N_O at the 180° domain wall on (100) in polar orthorhombic ZrO₂ (space group Pca2_1) (tetragonal mode in phase across the wall, in-register polar layers, -1 charge state, defect position (0.25, 0.75, 0.25) in nonpolar parent cell units, O site of coordination number 3, one defect every 51 Å² of wall, non-crossing wall motion (O within its cation tetrahedron)) was studied in r²SCAN+rVV10 (remark: not checked against measurements; depends on the cell's width), where its domain-wall motion barrier without the defect, for the same wall area equals 0.171 eV.

An O atom (bonded to 1 In, 1 Ga and 1 Zn; 3.07 Å from the defect) at an O vacancy holding two H (charge +2; as one H on metal and a hydroxyl; the missing O was bonded to 3 In and 1 Zn; nearest metals Zn at 1.9 Å, In at 2.0 Å, In at 2.3 Å, In at 2.9 Å and Zn at 3.7 Å) in amorphous mixed oxide of indium, gallium and zinc in the atomic proportions 1:1:2 was studied in r2SCAN (remark: such values missed their lab check; a learned potential made the glass), where its ¹⁷O C_Q equals 5.91 MHz and its asymmetry ηQ of the quadrupole coupling tensor equals 0.23.

Within PBE0-D3(BJ), gaseous InCl2(NMe2) is found to have an electric dipole moment of 2.83 D, a HOMO energy, E_HOMO of -6.68 eV, a computed ε_LUMO − ε_HOMO of 4.63 eV, a ZPE correction to the electronic energy of 219.4 kJ mol⁻¹, a standard molar entropy S°_m(298 K) of 408 J/(mol K) and a harmonic wavenumber of the strongest infrared band of 2982 cm⁻¹.

Glide on (111) with slip vector 1/2[11̄0] in boron nitride (space group #216) (shuffle set, 2% biaxial compressive strain in the slip plane) was studied in HSE06 on r²SCAN geometries (remark: not checked against measurements), where its unstable stacking-fault energy, relaxed only along the normal equals 7802 mJ/m².

Within a collision-limit estimate on PBE0-D3(BJ), the gas-phase reaction Mo(CO)5(OH2) → Mo(CO)4(OH2) + CO (remark: not checked against measurements) is found to have an upper-bound log10 k(p→∞) at 200 °C, with k in s⁻¹ of 1.0, an upper-bound log10 k(p→∞) at 300 °C, with k in s⁻¹ of 3.9 and an upper-bound log10 k(p→∞) at 400 °C, with k in s⁻¹ of 5.9.

Within transition-state theory on r²SCAN+rVV10, dicarbonyl(cyclopentadienyl)(ethyl)ruthenium adsorbed on model SiOCH: methylated a-SiO₂, 2.8 Si-CH₃ nm⁻², 1.4 OH nm⁻² (supercell area 1.45 nm², p_gas = 10 Pa) (remark: not checked against measurements; one patch of a glass that a learned potential made; the slab may have a lower form) is found to have a log₁₀ of the equilibrium fractional surface coverage of the undissociated molecule at 250 °C, reactions excluded of -7.9.

The reaction [C2H5O]* + Mo(CO)6 → [C2H5O]Mo(CO)5* + CO at a full inhibitor layer of ethanol (bound by EtOH → C2H5O* + ½ H2; 5.9 per nm²) on clean Mo(110) surface (supercell area 1.54 nm², p_gas = 10 Pa) was studied in transition-state theory on rev-vdW-DF2//r²SCAN+rVV10 (remark: not checked against measurements; from a constrained structure, not a true saddle; the top may be a constrained point on the way into the layer; with estimated vibrations), where its Arrhenius activation energy of the reaction from the adsorbed state at 250 °C equals 2.01 eV, its log10 of the rate constant from the adsorbed state in s⁻¹ at 250 °C equals -10.0, its log10 of the rate constant of the reverse reaction in s⁻¹ at 250 °C equals -9.6 and its decadic logarithm of the reaction probability per incident molecule at 250 °C equals -24.0.

Within r²SCAN ΔSCF, a Ga atom (with a share of the trapped electrons; neighbours O at 1.90, 1.94 and 1.98 Å; nearest metal In at 2.64 Å; 3.4 Å from the defect) at interstitial H (charge -1; as a hydroxyl; nearest metals Zn at 2.3 Å, Ga at 2.4 Å, Ga at 2.4 Å, In at 2.8 Å and In at 2.9 Å) in amorphous In-Ga-Zn oxide (In:Ga:Zn = 2:2:1) (remark: not checked against measurements; a learned potential made the glass; it may ionize in a larger cell; metals trap two of the electrons, and in HSE06 such forms are almost never as stable as charge +1; without the cell's charged background, about 0.2 eV higher per unit of positive charge) is found to have a XPS chemical shift ΔEb of the Ga 2p level relative to its mean in the defect-free film of -0.54 eV.

Within BEEF-vdW on rescaled rev-vdW-DF2 geometries, a single Br_Ru defect on a site 2.3 Å under the stepped (101̄5) surface of Ru (remark: the same calculation in rev-vdW-DF2 missed its lab check on pure metals; metastable, as the impurity lies over 1 eV lower away from the site) is found to have a ΔE for host + HBr(g) → host with Br replacing one Ru + ½ H₂(g) + Ru(s) of 4.09 eV and an E_seg (vs. equivalent site 3.9 Å deep, negative when this site is preferred) of -0.19 eV.

Within PBEsol, Sr-site-substituted SrTiO₃ in the perovskite structure (3 Ba per 4 f.u.) (lowest arrangement found, (111) film at 0% biaxial strain, space group Pm) (remark: not checked against measurements; for one orientation of the dopants) is found to have a strain energy with respect to the stress-free structure of -0.3 meV per formula unit and an avg. in-plane stress (tensile +, compressive −) of -0.1 GPa.

Within ωB97M-V//ωB97X-D3(BJ), gaseous GeMe2Br (name: bromodimethylgermanium) is found to have a Ge 4p AO contribution to the ionized MO (vertical ionization) of 50 %, a Br 4p AO contribution to the ionized MO (vertical ionization) of 14 %, a Ge 4s AO contribution to the ionized MO (vertical ionization) of 14 %, a C 2p AO contribution to the ionized MO (vertical ionization) of 12 %, a H 1s AO contribution to the ionized MO (vertical ionization) of 6 % and an rms radius of the hole orbital for vertical ionization of 1.9 Å.

The (110) surface of RuAl (space group Pm-3m) (16.9 Å slab, relaxed in the 1×1 cell, cut between atomic planes 2.11 Å apart, with Ru and Al outermost on both sides) was studied in r2SCAN (remark: r2SCAN probably overstates the clean faces' magnetism), where its E_vac − EF equals 4.79 eV.

Within RPBE-D3(0) on r²SCAN+rVV10 geometries, a free-standing h-BN monolayer with one N vacancy and one S atom on its surface (the relaxed defect's two sides differ, and one is called the upper, where it lands from above) is found to have a total spin magnetic moment of 1 Bohr magnetons.

Within ωB97M-V//r²SCAN+rVV10, the reaction O-Hf(C5H5)(NMe2)2* + H2O → O-Hf(C5H5)(NMe2)(OH)* + HNMe2 (co-reactant's ligand exchange; following O-H* + HfCp(NMe2)3 → O-Hf(C5H5)(NMe2)2* + HNMe2; the grafted Hf is bonded to one O of the surface) on amorphous Ta₂O₅ with 4.7 OH/nm² (in-plane supercell area 1.27 nm²) (remark: r2SCAN+rVV10 missed its lab check on barriers; a higher saddle may lie on the way; a lower path may exist; one patch of a glass that a learned potential made; the barrier may be largely the molecule's release from another site) is found to have a forward reaction barrier from the adsorbed state of 0.66 eV and a TS energy vs. separated reactants of -0.16 eV.

Within r²SCAN+rVV10, the reaction Hf-O + H2 → Hf-H + H-O of one molecule with one Hf-O bond in HfO₂ with an amorphous structure (for a single typical 2 Å bond, target Hf 5-fold coordinated by O, leaving O 4-fold by Hf at 102°, 108° and 123° to the bond) (remark: not checked against measurements; a learned potential made the glass; other bonds change too; the search is unsure in glasses with a metal) is found to have a pre-reactive complex energy relative to the separated reactants (free molecule and empty glass) of 1.23 eV.

Within scalar-relativistic r²SCAN, an isolated pair of neutral Mo and Ir atoms (lowest electronic state found) is found to have an E(next) − E(lowest) for the electron configurations found at R = 0.35 Å of 0.69 eV, an E(next) − E(lowest) for the electron configurations found at R = 0.4 Å of 0.03 eV, an E(next) − E(lowest) for the electron configurations found at R = 0.45 Å of 0.05 eV, an E(next) − E(lowest) for the electron configurations found at R = 0.5 Å of 0.89 eV, an E(next) − E(lowest) for the electron configurations found at R = 0.6 Å of 0.27 eV and an E(next) − E(lowest) for the electron configurations found at R = 0.7 Å of 0.16 eV.